1. monoclinic HfO₂, S_O-Mg_Hf pair, charge -1, spin 1/2, on the O site with 3 Hf at a mean 2.08 Å, about C1 symmetry, nucleus: Hf with 7 O at 2.05 to 2.27 Å and 1 S at 2.88 Å, 2.88 Å from the atom with the most spin: PBEsol on HSE06 geometries (remark: this charge is never the stable one; the isotropic part lacks core polarization) isotropic hyperfine coupling constant of ¹⁷⁷Hf -10.2 MHz, axial part (A∥ − A_iso)/2 of the ¹⁷⁷Hf hyperfine tensor 0.21 MHz